First-principles data

formula & symmetry & case & method & WF [eV] \\
\hline
GeSiC & I4_1md & (110)-oriented surface, 3.6 Å slab & rev-vdW-DF2 & 4.7 \\
Ca2Rh & Fm-3m & (111)-oriented surface, 7.9 Å slab & GGA-PBEsol & 2.6 \\
Fe4Pt3Ni & P4/mmm & (110)-oriented surface, 5.6 Å slab & HSEsol & 4.9 \\
SrMg2Sn2 & P4/nmm & (100)-oriented surface, 4.7 Å slab & r2SCAN meta-GGA & 3.4 \\